Computed values

## Ce1 Ni1 Pb1 (P63/mmc, hexagonal)
DFT-r2SCAN results
energy of formation: -0.37 eV/atom

## Zr3Fe2Cu (P4/mmm)
MS-PBEl results
density of states within about 0.2 eV of the Fermi level: 0.537 states/eV per atom